Computed values

Ge2SbAuTe5 in P3m1, (11-20) surface, 8.6 Å film by PBEsol (remark: doubtful: it includes the strain energy of another functional's geometry) → surface energy σ 0.49 J/m2
LuNi2Ge2 in I4/mmm, (100) surface, 4.0 Å film by PBE → surface energy σ 1.29 J/m2
cubic cobalt metal (001) in Fd3̄m, #227, film 7.6 angstroms in thickness by PBEsol (remark: doubtful: it includes the strain energy of another functional's geometry) → surface energy σ 3.55 J/m2; vs measured: Co (phase not stated): mean surface energy = 2.282 J/m² (high temperature, printed temperature unit doubtful)
tetragonal C₂NTi₂V (110) in I4mm, #107, film 8.4 angstroms in thickness by PET-MAD-S 1.6 (machine-learned potential) → surface energy σ 1.54 J/m2
trigonal CNbTi (112̄0) in P3m1, #156, film 6.1 angstroms in thickness by PET-OMAD-S (machine-learned potential) → surface energy σ 3.00 J/m2
rock-salt indium mononitride (001) in Fm3̄m, #225, film 14.0 angstroms in thickness by r2SCAN → surface energy σ 0.99 J/m2
fcc copper (001), film 8.9 angstroms in thickness by EAM (force field) → surface energy σ 1.31 J/m2; vs measured: Cu (Fm-3m): mean surface energy = 1.67 J/m² (near melting point)
B2 caesium chloride (110), film 5.6 angstroms in thickness by PBE+D4 (remark: doubtful: it includes the strain energy of another functional's geometry) → surface energy σ 0.20 J/m2
trigonal AsIn₂N (112̄0) in P3m1, #156, film 3.9 angstroms in thickness by AM05 (remark: doubtful: it includes the strain energy of another functional's geometry) → surface energy σ 0.29 J/m2
trigonal lanthanum yttriate (112̄0) in P3m1, #156, film 7.6 angstroms in thickness by PET-MAD-S 1.6 (machine-learned potential) → surface energy σ 1.15 J/m2
orthorhombic titanium monosilicide (010) in Cmmm, #65, film 10.3 angstroms in thickness by LDA (VWN) (remark: doubtful: it includes the strain energy of another functional's geometry) → surface energy σ 1.54 J/m2
B3 aluminium arsenide (110), film 16.2 angstroms in thickness by LAK (remark: doubtful: it includes the strain energy of another functional's geometry) → surface energy σ 0.89 J/m2
monoclinic C₃Ge₂Si₅ (100) in C2, #5, film 3.8 angstroms in thickness by RPBE (remark: doubtful: it includes the strain energy of another functional's geometry) → surface energy σ 1.34 J/m2
monoclinic ordered Mg₀.₆Zn₀.₄O (100) in C2/m, #12, film 13.1 angstroms in thickness by SevenNet-0 (machine-learned potential) → surface energy σ 2.23 J/m2
orthorhombic AgAlCu (100) in Imm2, #44, film 6.0 angstroms in thickness by LDA (remark: doubtful: it includes the strain energy of another functional's geometry) → surface energy σ 1.57 J/m2
trigonal AlGa₅N₆ (101̄0) in P31m, #157, film 4.8 angstroms in thickness by r2SCAN (remark: doubtful: it includes the strain energy of another functional's geometry) → surface energy σ 2.13 J/m2
TaNb2C3 in P-3m1, (10-10) surface, 11.0 Å film by PET-MAD-S 1.6 (machine-learned potential) → surface energy σ 3.49 J/m2
HfZrO4 in P21/m, (010) surface, 5.4 Å film by PBE (remark: doubtful: it includes the strain energy of another functional's geometry) → surface energy σ 1.40 J/m2
alpha-Ta2C in P-3m1, (10-10) surface, 8.1 Å film by PBEsol (remark: doubtful: it includes the strain energy of another functional's geometry) → surface energy σ 4.08 J/m2
monoclinic BiGe₂SbTe₅ (010) in Cm, #8, film 12.3 angstroms in thickness by PBEsol (remark: doubtful: it includes the strain energy of another functional's geometry) → surface energy σ 0.20 J/m2
rock-salt lead monoselenide (110) in Fm3̄m, #225, film 8.8 angstroms in thickness by PBE → surface energy σ 0.25 J/m2
orthorhombic AgCu₂Sn (001) in Cmcm, #63, film 8.8 angstroms in thickness by LDA (remark: doubtful: it includes the strain energy of another functional's geometry) → surface energy σ 1.09 J/m2
δ1-molybdenum mononitride (112̄0), film 4.3 angstroms in thickness by MACE-MPA-0 (machine-learned potential) → surface energy σ 1.99 J/m2
orthorhombic iron diboride (100) in Pnma, #62, film 11.9 angstroms in thickness by MACE-MPA-0 (machine-learned potential) → surface energy σ 1.83 J/m2
orthorhombic AgAlLi₂N₂ (100) in Pmn2₁, #31, film 4.8 angstroms in thickness by LDA (remark: doubtful: it includes the strain energy of another functional's geometry) → surface energy σ 1.47 J/m2
monoclinic STe₈ (100) in C2, #5, film 7.4 angstroms in thickness by PBE (remark: doubtful: it includes the strain energy of another functional's geometry) → surface energy σ 0.18 J/m2
monoclinic ordered In₀.₂₅Al₀.₇₅As (010) in Cm, #8, film 8.2 angstroms in thickness by r2SCAN (remark: doubtful: it includes the strain energy of another functional's geometry) → surface energy σ 0.68 J/m2
trigonal AuCuSn₂ (112̄0) in P3̄m1, #164, film 6.3 angstroms in thickness by PET-MAD-S 1.6 (machine-learned potential) → surface energy σ 0.83 J/m2
MoC in P63/mmc, (10-10) surface, 5.0 Å film by PBE → surface energy σ 2.35 J/m2
orthorhombic As₂Ga₃Sb (010) in Imm2, #44, film 6.2 angstroms in thickness by BLYP+D3(BJ) (remark: doubtful: it includes the strain energy of another functional's geometry) → surface energy σ 0.98 J/m2
tetragonal CoNiPd (110) in I4mm, #107, film 9.2 angstroms in thickness by EAM (force field) → surface energy σ 1.77 J/m2
orthorhombic GeSiW (010) in Cmcm, #63, film 16.1 angstroms in thickness by PW91 (remark: doubtful: it includes the strain energy of another functional's geometry) → surface energy σ 1.77 J/m2